First-principles data

chalcopyrite cadmium tin phosphide [I4̄2d], carriers: electrons
functional: a thermal average over PBEsol's bands (fitted to HSE06's)
conduction-band conductivity mass m*σ based on HSE06 band energies: 0.093 mₑ